DFT results

crystal; case; theory; remark; result
ordinary-density a-SiO2 constructed with a bond-switching algorithm; one NH3 molecule, at one cell's bottleneck, in a ring of 7 Si and 7 O atoms, centred 2.23 Å from the nearest atom of the undisturbed glass, closest contact H to O 1.87 Å, at the transition state; r2SCAN+rVV10; "the glass is a bond-switching model; a lower path may be missing"; "net charge of the molecule from Bader analysis 0.03 e; longest molecular bond length 1.017 Å; largest shift in position of a host atom 0.29 Å; glass strain energy 0.36 eV"
organosilicate glass (SiCOH) with two methyl groups to three Si (modelled as Si27C18O45H54); one NO molecule, at one cell's bottleneck, centred 1.58 Å from the nearest atom of the undisturbed glass, closest contact O to H 2.47 Å, at the transition state; r2SCAN+rVV10; "the glass is a bond-switching model; the search can miss sites where the gas takes an electron or reacts"; "net charge of the molecule from Bader analysis -0.02 e; ratio of the molecule's spin magnetic moment to its gas-phase value 0.97; bond distance within the molecule 1.165 Å; largest shift in position of a host atom 1.43 Å; glass strain energy 0.19 eV"